First-principles data

HISS run on hydrogen interstitial defect in amorphous In-Ga-Zn oxide of metal composition In:Ga:Zn = 2:1:1 (remark: a learned potential made the glass; the activation energy is too high, to judge by measurements) finished: standard deviation over samples of the long-range migration barrier from the deepest site, charge +1 = 0.22 eV
HISS run on vacant O site in amorphous In–Ga–Zn oxide (In:Ga:Zn = 4:1:1) (remark: a learned potential made the glass; not checked against measurements) finished: standard deviation over samples of the long-range migration barrier from the deepest site, charge +2 = 0.30 eV
HSE06 run on H interstitial in an amorphous In-Zn mixed oxide (In:Zn = 5:1 by moles of metal) (remark: a learned potential made the glass; the activation energy is too high, to judge by measurements) finished: standard deviation over samples of the long-range migration barrier from the deepest site, charge +1 = 0.14 eV
HSE06 (relaxed in HSE06) run on H_i in amorphous InGaZnO4 with a low mass density of 5.53 g/cm³ (remark: a learned potential made the glass; the activation energy is too high, to judge by measurements) finished: standard deviation over samples of the long-range migration barrier from the deepest site, charge +1 = 0.12 eV
HSE06 run on interstitial H in amorphous In-Ga-Zn oxide (In:Ga:Zn = 3:1:1) (remark: a learned potential made the glass; the activation energy is too high, to judge by measurements) finished: standard deviation over samples of the long-range migration barrier from the deepest site, charge +1 = 0.15 eV
HSE06 (relaxed in HSE06) run on interstitial H in amorphous In-Ga-Zn oxide (In:Ga:Zn = 1:1:2) (remark: a learned potential made the glass; the activation energy is too high, to judge by measurements) finished: standard deviation over samples of the long-range migration barrier from the deepest site, charge +1 = 0.16 eV
HISS run on hydrogen interstitial defect in amorphous In-Ga-Zn oxide of metal composition In:Ga:Zn = 1:2:1 (remark: a learned potential made the glass; the activation energy is too high, to judge by measurements) finished: standard deviation over samples of the long-range migration barrier from the deepest site, charge +1 = 0.15 eV